DFT results

compound; case; theory; average DOS within approximately ±0.4 eV of the Fermi level [states/eV per atom]
titanium nitride; chlorine dopant on a nitrogen site (Cl(N)), 1 out of 16; PBEsol; 0.400